At the rev-vdW-DF2 level, the band of the antisymmetric Hf-O stretch of O bonded to three Hf and W (mixed with the Hf-F stretch of F bonded to Hf and W; one mode per cell) at the reacting site after the step O-H* + WF6 → O-WF5* + HF on hydroxylated monoclinic HfO2(-111), with 2.3 terminal OH and 2.3 bridging OH per nm² (1.3 nm² cell) (remark: other bonds also changed, which the equation doesn't show; the product may have lower forms) shows a mean length of the stretching bonds of 2.286 Å. According to r²SCAN+rVV10, the band of the antisymmetric C-H stretch of CH3 bonded to Si (6 modes per cell) at the reacting site before the step O-SiMe3* + TiCl4 → O-TiCl3* + SiMe3Cl (earlier: SiMe3(NMe2) binds at O-H and loses NMe2 as HNMe2) on hydroxylated alpha-Al2O3 (0001) carrying 15.3 × 10¹⁴ bridging OH/cm² (1.4 nm² cell) has a mean length of the stretching bonds of 1.095 Å and a Cartesian force constant between the bond's two atoms (along the bond) of 29.8 eV/Å². At the r²SCAN+rVV10 level, the band of the O-H stretch of OH bonded to Si (one mode per cell) at the reacting site before the step O-H* + O-Hf(OH)3* → (O)2Hf(OH)2* + H2O (earlier: HfCl4 binds at O-H and loses Cl as HCl, then H2O replaces the grafted group's Cl with OH, releasing HCl (three times)) on OH-terminated amorphous SiO2 (4.1 OH nm⁻²) (1.5 nm² cell) (remark: one small patch, and a learned potential made the glass) shows a mean length of the stretching bonds of 0.961 Å and a Cartesian force constant between the bond's two atoms (along the bond) of 50.4 eV/Å². According to PBEsol, the band of the Mo-O stretch of O bonded to Mo (one mode per cell) at the reacting site after the step MoO2Cl2 → MoO2Cl* + Cl* on clean Ge(100)-p(2×2) with buckled dimers (1.3 nm² cell) (remark: the product may have lower forms) has a mean length of the stretching bonds of 1.686 Å. According to PBEsol, the band of the antisymmetric N-C stretch of CH3 bonded to N (mixed with the rock of CH3 bonded to N; 2 modes per cell) at the reacting site after the step N-H* + HfCp(NMe2)3 → N-Hf(C5H5)(NMe2)2* + HNMe2 on β-Si3N4(0001) with 6.0 NH2 and 6.0 NH per nm² (1.5 nm² cell) (remark: the product may have lower forms) has a mean length of the stretching bonds of 1.446 Å. According to r²SCAN+rVV10, the band of the Al-O stretch of O bonded to Al and three Zn (mixed with the motion of the slab's own bonds; one mode per cell) at the reacting site before the step AlMe2* → AlMe* + Me* (earlier: AlMe3 monomer dissociates at its bond to Me) on amorphous InGaZnO4 with no adsorbates (1.2 nm² cell) (remark: one small patch, and a learned potential made the glass) has a mean length of the stretching bonds of 1.865 Å, a Cartesian force constant between the bond's two atoms (along the bond) of 7.5 eV/Å² and a share of the named motion in the band of 33 %. According to PBEsol, the band of the antisymmetric C-H stretch of CH3 bonded to Si (2 modes per cell) at the reacting site after the step SiMe3(NMe2) → SiMe3* + NMe2* on bare W(110) (1.1 nm² cell) (remark: the product may have lower forms) has a mean length of the stretching bonds of 1.103 Å. At the rev-vdW-DF2 level, the band of the Si-H stretch of SiH3 bonded to C (2 modes per cell) at the reacting site after the step Si2H6(g) → SiH3* + SiH3* (at the two atoms of one dimer (bare Si and bare C)) on otherwise H-covered Si(001)-2×1 (2.4 nm² cell) (remark: the product may have lower forms) shows a mean length of the stretching bonds of 1.498 Å. According to r²SCAN+rVV10, the band of the antisymmetric Ru-C stretch of CH bonded to two C and Ru (mixed with the skeletal bend at CH bonded to two C and Ru; 2 modes per cell) at the reacting site after the step RuCp2 → Ru(C5H5)* + C5H5* on Ru(0001), with a quarter layer of O in hcp hollows (2×2) (1.0 nm² cell) (remark: the product may have lower forms) has a mean length of the stretching bonds of 2.178 Å, a Cartesian force constant between the bond's two atoms (along the bond) of 5.9 eV/Å² and a share of the named motion in the band of 66 %. At the r²SCAN+rVV10 level, the band of the C-H stretch of CH3 bonded to Al and Mo (the higher in wavenumber of 2 such; one mode per cell) at the reacting site after the step AlHMe2 → AlMe2* + H* on bare Mo(110) (1.1 nm² cell) (remark: the product may have lower forms) shows a mean length of the stretching bonds of 1.096 Å and a Cartesian force constant between the bond's two atoms (along the bond) of 29.9 eV/Å². At the PBEsol level, the band of the Al-N stretch of NH bonded to Al and Hf (mixed with the bend of NH bonded to Al and Hf; twist of NH2 bonded to Al and Hf; one mode per cell) at the reacting site before the step N-H* + N-Hf(NH2)3* → (N)2Hf(NH2)2* + NH3 (earlier: HfCl4 binds at N-H and loses Cl as HCl, then NH3 replaces the grafted group's Cl with NH2, releasing HCl (three times)) on AlN(10-10) with NH2 and H coadsorbed one per site on all first-layer Al and N atoms respectively (0.9 nm² cell) (remark: another conformer than in r2SCAN+rVV10) shows a mean length of the stretching bonds of 1.825 Å.